Computed values

At the LAK on r2SCAN geometries level, a Zn atom (bonded to 4 O at 1.92 to 2.05 Å) in amorphous indium gallium zinc oxide with an atomic ratio of In:Ga:Zn = 3:1:2 (no defects, quench #6) (remark: such values missed their lab check; a learned potential made the glass) shows a ⁶⁷Zn quadrupolar coupling constant C_Q of -18.0 MHz.
At the r2SCAN meta-GGA level, a Zn atom (bonded to 4 O; 2.96 Å from the defect) at interstitial H (charge -1; as a hydroxyl; nearest metals Ga at 2.4 Å, In at 2.7 Å, In at 2.8 Å, Zn at 3.0 Å and In at 3.0 Å) in amorphous In-Ga-Zn oxide (In:Ga:Zn = 1:1:2) (remark: such values missed their lab check; a learned potential made the glass; it may ionize in a larger cell; metals trap two of the electrons, and in HSE06 such forms are almost never as stable as charge +1; includes a lasting rearrangement of the glass) shows a ⁶⁷Zn quadrupolar coupling constant C_Q of -28.5 MHz and an electric field gradient asymmetry parameter of 0.87.
According to r2SCAN meta-GGA, a Zn atom (bonded to 4 O; 2.51 Å from the defect) at interstitial H (charge -1; as a hydroxyl; nearest metals Zn at 2.5 Å, Zn at 2.6 Å, In at 2.7 Å, Ga at 3.0 Å and Zn at 3.0 Å) in amorphous In-Ga-Zn oxide (In:Ga:Zn = 1:3:6) (remark: such values missed their lab check; a learned potential made the glass; it may ionize in a larger cell; metals trap two of the electrons, and in HSE06 such forms are almost never as stable as charge +1; includes a lasting rearrangement of the glass) has a ⁶⁷Zn quadrupolar coupling constant C_Q of 26.0 MHz and an electric field gradient asymmetry parameter of 0.79.
According to LAK on r2SCAN geometries, a Zn atom (bonded to 4 O; 2.47 Å from the defect) at interstitial H (charge +1; as a hydroxyl; nearest metals Zn at 2.3 Å, Zn at 2.3 Å, Zn at 2.5 Å, Zn at 2.5 Å and In at 2.6 Å) in amorphous indium zinc oxide with an atomic In:Zn ratio of 1:3 (remark: such values missed their lab check; a learned potential made the glass) has a ⁶⁷Zn quadrupolar coupling constant C_Q of 16.0 MHz.